DFT results

| Crystal | Symmetry | Functional | a [Å] | Length of lattice vector b [Å] | Lattice constant c [Å] | D_calc [g/cm^3] | Average nearest-neighbor distance [Å] |
|---|---|---|---|---|---|---|---|
| TaCuAl | Imma | r2SCAN meta-GGA | 4.915 | 5.047 | 6.926 | 10.50 | 2.601 |